DFT results

## tetragonal RuAl2 [I4/mmm], -1% uniaxial strain along [100]
MACE-MPA-0 (machine-learned potential) results
lowest optical phonon at the zone centre (negative if imaginary): 230.3 cm⁻¹